Simulation summary

When Ge(SeO4)2 (space group P-3) (window: 120 400) is calculated with r²SCAN+D4, the wavenumber of the most intense Raman band in the 120–400 cm⁻¹ region is 365 cm⁻¹, the absolute Raman efficiency of the dominant line in the 120–400 cm⁻¹ window is 222.5 10⁻⁹ per cm and steradian, the differential Raman cross-section per unit volume summed over all non-LO lines between 120 and 400 cm⁻¹ is 454.5 10⁻⁹ per cm and steradian, the Raman area ratio A_peak/A_total (strongest peak within 120–400 cm⁻¹ over full spectrum) is 21 % and the maximum zone-center phonon frequency without the nonanalytic correction is 1058 cm⁻¹.